HSE06 predicts that Cu2B2TeSe3 in P21 has a calculated least direct gap of 2.65 eV, a calculated band gap with spin-orbit coupling of 2.27 eV, a density of 5.85 g/cm³ and an energy above competing phases of 69 meV/atom.